Calculated properties

We ran r²SCAN on orthorhombic BaCsO₄V [#62] and found that its E_form is -2.9 eV per atom. When rhombohedral B₂HfO₆Pb [#148] is calculated with r²SCAN, the E_form is -2.7 eV per atom. When triclinic ScSe₂Te₂Y [#2] is calculated with r²SCAN, the E_form is -1.5 eV per atom. We ran r²SCAN on tetragonal OSc₃V [#123] and found that its E_form is -1.2 eV per atom.